Rh at the Ga position in wurtzite gallium mononitride (direction-averaged, q = +2, n<sub>def</sub> = 1e20 cm⁻³, carrier-phonon scattering not included) was studied in HSE06 (partly with r²SCAN force constants) + T-matrix and Boltzmann transport (remark: the same calculation in r2SCAN missed its lab check on dopants that give free carriers; the defect's scattering is probably a little low; from a small supercell, whose images affect the defect strongly), where its κ<sub>ph</sub> at T = 200 K equals 213 W/(m K), its κ<sub>ph</sub> at T = 400 K equals 102 W/(m K) and its κ<sub>ph</sub> at T = 600 K equals 70.3 W/(m K).

Within r²SCAN+rVV10, wurtzite AlN with B on 16.7% of the cation sites and Lu on 16.7% of the cation sites (stress-free, one quasi-random Al32B8Lu8N48 cell) (remark: this method missed its lab check) is found to have a kt² of 7.7 %.

Cd at the Ta position in B-ditantalum pentoxide was studied in HSE06 (remark: the host's gap is unsure), where its (+/3-) defect level above the top of the valence band equals 1.59 eV and its (+/3-) defect level below the bottom of the conduction band equals 3.17 eV.

the reaction SiH<sub>2</sub>I<sub>2</sub>(a) → SiH<sub>2</sub>I(a) + I(a) on PtSi(011), Si termination, b < a < c axis convention was studied in RPBE//rev-vdW-DF2 (remark: the reactant is unbound in this method, so this means little), where its activation energy (E<sub>a</sub>) relative to the adsorbed reactant state equals 0.14 eV.

Within r²SCAN + spin-orbit coupling + Boltzmann transport with a constant mean free path, yttrium nickel germanide (YNi<sub>2</sub>Ge<sub>2</sub>) (space group I4/mmm, no. 139) (DFT-r2SCAN optimised crystal structure) (remark: not checked against measurements) is found to have a transverse orbital magnetoresistance Δρ/ρ at Bλ = 100 T nm (averaged over three axes) of 0.85 %, a transverse orbital magnetoresistance Δρ/ρ at Bλ = 1000 T nm (averaged over three axes) of 20 %, a three-axis-averaged longitudinal orbital magnetoresistance at Bλ = 100 T·nm of 0.40 % and a three-axis-averaged longitudinal orbital magnetoresistance at Bλ = 1000 T·nm of 8.8 %.

*AlF<sub>3</sub> → *AlF<sub>2</sub> + *F over Ir(111) was studied in r²SCAN+rVV10//rev-vdW-DF2 (remark: the same calculation in rev-vdW-DF2 missed its lab check), where its activation energy (E<sub>a</sub>) relative to the adsorbed reactant state equals 1.14 eV and its transition-state energy referenced to the vapor-phase reactant equals -0.55 eV.

the gas-phase dissociative electron attachment e⁻ + GaF3(C2H4) → GaF2(C2H4) + F⁻ was studied in r²SCAN-D4//ωB97X-D3(BJ) (remark: not checked against measurements), where its thermochemical onset at 0 K equals 1.79 eV.

the Pt(111)/w-Al<sub>0.67</sub>Sc<sub>0.33</sub>N(0001)/Pt(111) capacitor in short circuit (8 cation planes thick, ordered alloy with zigzag chains of the rarer cation, fcc Pt strained to fit the film, abrupt single-domain model, with Si in place of all the outermost cations at its top interface, polarized toward the top interface, at the interface that the polarization points away from) was studied in r²SCAN+rVV10 (remark: not checked against measurements; an electrode reconstructed), where its Al(film)–Pt(electrode) contacts per unit interface area equals 21.7 per nm², its shortest contact distance between film Al and electrode Pt atoms equals 3.02 Å and its average length of interfacial contacts between Al atoms of the film and Pt atoms of the electrode equals 3.05 Å.